Crystal & Case & Functional & Remark & Result \\
\hline
threefold-coordinated Ge with a dangling bond, bonded to two Ge and one Si, near the interface of SiO$_{2}$ on strain-relaxed Si$_{0.25}$Ge$_{0.75}$(001) & 0.5 Å into the Si0.25Ge0.75 from interface 2, total charge 0, reaction: Ge• + H2 → Ge-H + H & r2SCAN+rVV10 & one path at one site in one model; the released atom ends up bonded, not free; the same calculation in HSE06 missed its lab check & E$_{TS}$ − E(DB⁰) − E(H$_{2}$, gas) 0.83 eV; energy of the reaction-path end point relative to the neutral dangling bond and H$_{2}$ at infinite separation -0.09 eV; reaction energy for infinitely separated reactants and products 1.33 eV \\
dangling bond on an N atom bonded to three Ga, near Si3N4/polar-GaN interfaces & 0.9 Å into the GaN from interface 2, the N face, (000-1), of GaN against Si3N4, total charge 0, reaction: N• + H2 → N-H + H & r2SCAN+rVV10 & one path at one site in one model; the released atom ends up bonded, not free; not checked against measurements & E$_{TS}$ − E(DB⁰) − E(H$_{2}$, gas) 0.68 eV; energy of the reaction-path end point relative to the neutral dangling bond and H$_{2}$ at infinite separation -0.40 eV; reaction energy for infinitely separated reactants and products 0.01 eV \\
N-Ga2Al dangling bond near the polar Al$_{0.25}$Ga$_{0.75}$N/Si$_{3}$N$_{4}$ interfaces & 0.8 Å into the Al0.25Ga0.75N from interface 2, the N face, (000-1), of Al0.25Ga0.75N against Si3N4, total charge 0, reaction: N• + H2 → N-H + H & RPBE & one path at one site in one model; the released atom ends up bonded, not free; more than one step, with one saddle converged; not checked against measurements & E$_{TS}$ − E(DB⁰) − E(H$_{2}$, gas) 0.78 eV \\